Calculated properties

the bond scission of adsorbed CH3C(CH2)C(CH2)CH2 that gives CH3C(CH)C(CH2)CH2* and H* on ruthenium (10-15) was studied in optB88-vdW//rev-vdW-DF2 (remark: not checked against measurements), where its reaction energy (each species adsorbed separately) equals -0.08 eV. the reaction Mo(acac)* + O* → Mo(CH3C(O)CHC(CH2)O)* + OH* on Mo(111) (acac: acetylacetonate) was studied in r2SCAN+rVV10//rev-vdW-DF2 (remark: this method puts whole depositions too far uphill), where its reaction energy (each species adsorbed separately) equals -0.07 eV.